* Bi₃ScBa₃ in Cmce, #64, Ca_{Sc}: r2SCAN+rVV10, against HSE06's band edges defect's acceptor level, above the valence-band top 0.12 eV, defect's deepest level, from the nearer band edge 0.12 eV
* Cu₄NaS₄(0001) surface in P3̄m1, #164: RPBE (remark: on the CuS side of (0001), next to Cu and S) barrier to splitting gaseous O2 in RPBE 1.44 eV, transition-state energy for splitting O2 in RPBE 1.386 eV
* Bi₂NiTi₄ in I4/mcm, #140: r2SCAN elongation of the equilibrium shape 1.62, flatness of the equilibrium shape 1, share of the equilibrium shape on its main form of face 68 %, mean surface energy of the equilibrium shape 0.99 J/m², formation energy of a 5 nm particle -0.171 eV per atom
* MoLa₆O₁₂(213̄1) surface in R3̄, #148: r2SCAN surface energy 0.65 J/m²
* Zr₆Sb₂N(010) surface in C2/m, #12: r2SCAN surface energy 1.70 J/m²
* Al₆NbZr(101) surface in P4/mmm, #123: r2SCAN+rVV10 work function 4.42 eV
* Nb₃NaO₈ in P2₁/m, #11, W_{Nb}: the study of a defect in HSE06 (on r2SCAN's structures) defect's deepest level by HSE06, from the nearer band edge 0.71 eV, dopant donor level below the conduction-band bottom, by HSE06 0.71 eV
* Fe₁₄Sr₁₄O₃₉ in P1, #1: r2SCAN+U density 5.35 g/cm³, energy above competing phases 20 meV/atom, states at Fermi level 0.07 per eV per atom
* Ge3Te4 in R-3m: r2SCAN energy of formation -0.01 eV per atom
* InBiBa₂S₅ in Cmc2₁, #36: r2SCAN net moment 0.00 μB per atom
* ordered LaTe₀.₂₅S₀.₇₅(101̄3) surface in P6₃/mmc, #194: r2SCAN surface energy 0.90 J/m²
* As₂Se₂S in C2/m, #12: r2SCAN electronic permittivity by r2SCAN 14.41
* Hg₂Pd₃Ba in P6/mmm, #191: r2SCAN density 10.88 g/cm³, energy above competing phases -50 meV/atom, cohesive energy 3.08 eV/atom, states at Fermi level 0.28 per eV per atom
* Zn₂La₂O₅ in C2/c, #15: r2SCAN net moment 0.00 μB per atom
* Hf₅CN₄ in R3̄m, #166, Clᵢ: r2SCAN (remark: with one N atom pushed out of its site) volume that one added Cl atom takes up 24.1 Å³
* CsNdZnSe3 in Cmcm: r2SCAN volume 32.2 Å³ per atom
* ReZnSr₂O₆ in I4/m, #87: r2SCAN net moment 0.10 μB per atom
* V₃GaO₈ in Cm, #8: HSE06 volume 11.3 Å³ per atom
* Ru₃LuB₂(101̄0) surface in P6/mmm, #191: RPA, on RPBE's structures adsorption energy of CO in the RPA -2.32 eV
* CoCu₈Ba₁₅O₂₄ in P1, #1: r2SCAN+U largest atomic moment 2.50 μB, magnetisation 0.00 T, lead of parallel spins over the best other order -4 meV per magnetic atom
* NiBa₃O₄ in R3̄c, #167: r2SCAN elongation of the equilibrium shape 1, flatness of the equilibrium shape 1.185, share of the equilibrium shape on its main form of face 51 %, mean surface energy of the equilibrium shape 0.67 J/m², formation energy of a 5 nm particle -2.273 eV per atom, sphericity of the equilibrium shape 0.95
* ordered AuIn₀.₅Ga₀.₅(012) surface in P2₁/m, #11: r2SCAN surface energy 0.67 J/m²
* HgRuEr₄ in F4̄3m, #216: r2SCAN+rVV10 volume 24.1 Å³ per atom
* Sn₃Sc₂ in P1̄, #2: r2SCAN volume 23.6 Å³ per atom